Simulation summary

Calculations on the (001) face of rutile SnO2 (space group P42/mnm) (8.0 Å thin film) with HSEsol yield an electron affinity of 5.61 eV. Experiment gives SnO2 (P42/mnm) an electron affinity of 4.8 eV. With GGA-PBE, we obtain for a (110) film of InAs (about 9 Å thick, with P for the outermost As) an electron affinity of 4.29 eV. Calculations on the (11-20) face of ordered AlAs0.5P0.5 (space group P3m1) (7.8 Å thin film) with GGA-PBE yield an electron affinity of 3.98 eV. With LAK, we obtain for a (11-20) film of CdHgTe2 (about 9 Å thick ({110} on the underlying cubic axes), with Se for the outermost Te) an electron affinity of 4.47 eV. With GGA-PBE, we obtain for a sheet of Mo2WS3Te3 (remark: doubtful) an electron affinity of 4.79 eV. With GGA-PBEsol, we obtain for a (100) film of MgZn2Te3 (thickness ≈ 11 Å, indexed as {110} in the underlying cubic cell, S substituted for the outermost Te) an electron affinity of 4.07 eV. With r²SCAN, we obtain for a sheet of Hf4S4Te3Se an electron affinity of 5.04 eV. Calculations on the (10-10) surface of MgZnSe2 (space group R-3m) (5.5 Å film) with HSEsol yield an electron affinity of 3.82 eV. With HSE03, we obtain for a sheet of ordered In0.5Ga0.5Te (space group P63mc) (thickness of 2 layers) (remark: doubtful) an electron affinity of 3.91 eV. Calculations on the (11-20) face of ScZnAlO4 (space group R3m) (4.8 Å thin film) with DFT-LDA yield an electron affinity of 3.10 eV. With HSE, we obtain for a sheet of BiSbSTe2 (space group R3m) (thickness of 2 layers) (remark: doubtful) an electron affinity of 3.78 eV. With WC, we obtain for the (11-20) face of AgInTe2 (space group R3m) (9.3 Å thin film) an electron affinity of 4.36 eV. Calculations on the (11-20) face of InAlCTe (space group R3m) (7.1 Å thin film) with GGA-PBEsol yield an electron affinity of 4.22 eV. With optB88-vdW, we obtain for the (010) face of CsI3 (space group Pnma) (10.2 Å thin film) an electron affinity of 4.34 eV. With PBEsol+D3(BJ), we obtain for a sheet of ordered H2Mg0.5Cd0.5O2 (space group C2/m) (1L) an electron affinity of 1.27 eV. Calculations on the (110) surface of K2NaCl3 (space group I4/mmm) (12.4 Å film) with HSE06@PBE yield an electron affinity of 1.20 eV.